Calculated properties

When the (110) face of tetragonal ordered Sc0.5In0.5N (#123) (t_film = 6.8 Å) is calculated with hybrid DFT (HSE06), the valence band maximum below the vacuum level is 4.07 eV. We ran DFT (PBEsol) on the (100) surface of NbWSi4 (C2/m) (16.0 Å film) and found that its mean density of states in a window of roughly ±0.2 eV centred on EF is 0.443 states/eV per atom.